DFT results

Task: estimate the HLE17 result for C₈O₄S₂ (Pnnm) (constrained to the C₈O₄Se₂ lattice) (remark: doubtful).
Answer: m_h* (harmonic average over directions) 2.194 m0

Q: What does vdW-DF2 give for C₁₀H₁₆N₂Se₂ (P1̄) (pressure: 1 GPa)?
A: The m_h* (harmonic average over directions) is 2.047 m0.

Q: What does GLLB-SC give for SnHBr₃ (P6₃)?
A: The m_h* (harmonic average over directions) is 3.083 m0.

Q: What does r²SCAN give for CsBiSSe (R3m) ((0001)-plane biaxial strain: -0.8%) (remark: doubtful)?
A: The m_h* (harmonic average over directions) is 0.718 m0.

Task: estimate the r²SCAN result for Co₄Sb₄SeS₃ (R3) (constrained to the Ir₄Sb₄SeS₃ lattice).
Answer: m_h* (harmonic average over directions) 0.534 m0

Q: What does HSE give for NiCo₂HfO₆ (R3) ((0001)-plane biaxial strain: +1.6%) (remark: doubtful)?
A: The m_h* (harmonic average over directions) is 6.452 m0.

Task: estimate the r²SCAN result for YSc₄GaN₆ (P2/m) (uniaxial strain ∥ [100]: +3%).
Answer: m_h* (harmonic average over directions) 0.402 m0, strain-induced change in total energy 9.775 meV/atom and σ (uniaxial, tension positive) 9.031 GPa

Task: estimate the GGA-PBEsol result for scheelite-type yttrium orthovanadate ((100)-plane biaxial strain: +1.2%).
Answer: m_h* (harmonic average over directions) 2.063 m0, strain-induced change in total energy 1.993 meV/atom and mean in-plane normal stress in the tension-positive convention 2.481 GPa

Q: What does LDA give for PbSrAsSbO₆ (F4̄3m) (remark: doubtful)?
A: The m_h* (harmonic average over directions) is 0.705 m0.

Task: estimate the GGA-PBEsol result for Ba₂MnP₂O₈ (C2/m) ((001)-plane biaxial strain: -0.8%) (remark: doubtful).
Answer: m_h* (harmonic average over directions) 1.875 m0

Q: What does r2SCAN+D3(BJ) give for C₅H₄F₂OS₂ (C2/c) (remark: doubtful)?
A: The m_h* (harmonic average over directions) is 3.705 m0.

Task: estimate the rSCAN result for BaMg₂P₂O₈ (P3̄) ((0001)-plane biaxial strain: -1%) (remark: doubtful).
Answer: m_h* (harmonic average over directions) 8.925 m0

Q: What does r²SCAN give for corundum-type indium(III) sulfide (uniaxial strain ∥ [112̄0]: -1%)?
A: The m_h* (harmonic average over directions) is 0.703 m0, the strain-induced change in total energy is 0.599 meV/atom and the σ (uniaxial, tension positive) is -0.831 GPa.

Task: estimate the LDA+U result for Y₂ScTiO₆ (R3̄) (remark: doubtful).
Answer: m_h* (harmonic average over directions) 4.891 m0

Task: estimate the r2SCAN+D3(BJ) result for NO₂ (nitrogen dioxide) (P1̄) (pressure: 3 GPa) (remark: doubtful).
Answer: m_h* (harmonic average over directions) 1.125 m0

Q: What does r²SCAN give for CsRbH₂Cl₄ (I422) (pressure: 1.5 GPa)?
A: The m_h* (harmonic average over directions) is 1.328 m0.